First-principles data

Fe₃Ge in Pm3̄m by r2SCAN => crystal density 8.11 g/cm3, cohesive energy per atom 4.54 eV/atom, density of states at the Fermi energy 0.347 per eV per atom
RhNbO4 in C2/m by r2SCAN => crystal density 6.41 g/cm3, E_hull (compound itself excluded from the hull) -13 meV per atom, cohesive energy per atom 5.94 eV/atom
AlB2-type BeB₂ by r2SCAN => crystal density 2.38 g/cm3, cohesive energy per atom 5.25 eV/atom, density of states at the Fermi energy 0.154 per eV per atom; vs experiment: BeB2 (phase not stated): density 2.42 g/cm³ (theoretical density)
double perovskite MoMgBa₂O₆ by r2SCAN => crystal density 6.14 g/cm3, cohesive energy per atom 5.74 eV/atom
Li3WO3F3 in Cm by r2SCAN+rVV10 => crystal density 4.80 g/cm3, cohesive energy per atom 5.25 eV/atom
MgBaSiS₄ in Ama2 by r2SCAN+rVV10 => crystal density 2.98 g/cm3, E_hull (compound itself excluded from the hull) 23 meV per atom, cohesive energy per atom 4.63 eV/atom
CsCl-type BeCo by r2SCAN => crystal density 6.62 g/cm3, cohesive energy per atom 4.44 eV/atom, density of states at the Fermi energy 0.85 per eV per atom; vs experiment: density 6.307 g/cm³ (X-ray density)
ReVSc in Cmcm by r2SCAN => crystal density 9.24 g/cm3, E_hull (compound itself excluded from the hull) 81 meV per atom, cohesive energy per atom 5.62 eV/atom, density of states at the Fermi energy 1.07 per eV per atom
GaLiO₂ in P3₁21 by r2SCAN => crystal density 4.34 g/cm3, E_hull (compound itself excluded from the hull) 104 meV per atom, cohesive energy per atom 4.64 eV/atom; vs experiment: GaLiO2 (orthorhombic, Pna21): density 4.17 g/cm³ (single crystal)
PtYSi₃ in Cmmm by r2SCAN => crystal density 6.80 g/cm3, E_hull (compound itself excluded from the hull) 39 meV per atom, cohesive energy per atom 5.56 eV/atom, density of states at the Fermi energy 0.24 per eV per atom
VO₂ in Amm2 by r2SCAN+U => crystal density 4.65 g/cm3; vs experiment: VO2 (P21/c): density 4.65 g/cm³
calcite LuBO₃ by r2SCAN => crystal density 6.89 g/cm3, E_hull (compound itself excluded from the hull) 13 meV per atom, cohesive energy per atom 7.13 eV/atom; vs experiment: LuBO3 (phase not stated): density 6.9 g/cm³